bare rutile TiO2(110), ordered monolayer of the phosphonic acid C11H23O3P (R-PO(OH)2 → RPO3H* + H*, R = undec-10-enyl, H* on a surface anion), 2.61 molecules per nm², 1 per cell by r²SCAN+rVV10 on rev-vdW-DF2 geometries (remark: not checked against measurements; sensitive to the slab's thickness) → ΔE$_{rxn}$ per molecule (vs uncoated surface + gas, negative if favourable) -3.68 eV